When niobium titanium molybdenum silicide (NbTiMo2Si4) (space group Pm) is calculated with HISS, the calculated band gap is 0.00 eV.